DFT results

MoN₂W (space group P6̄m2, no. 187)
functional: PBEsol
cell volume per atom: 9.9 Å³ per atom